| compound | symmetry | system | theory | remark | result |
|---|---|---|---|---|---|
| Ag₃Sb (silver antimonide) | Pmmn | +2.25% (010) biaxial strain, out-of-plane dimension fixed | DFT (r2SCAN) | - | mean nearest-neighbour (NN) spacing 2.979 Å; shortest Ag–neighbor distance in the first coordination shell 2.967 Å; longest center-to-vertex distance in the Ag coordination polyhedron 3.212 Å |
| Ta₄GeSiN₂ | P-6m2 | - | DFT-PBEsol | - | bulk modulus K 237 GPa |
| intermetallic WRu₄Al₃ | P4/mmm | - | DFT-PBEsol | - | bulk modulus K 251 GPa |
| PbSiS₂Se₂ | C2 | - | DFT (LDA) | doubtful: it relaxed to a cell whose proportions differ from the given one's by over 8% | formation energy from the elements -0.31 eV per atom |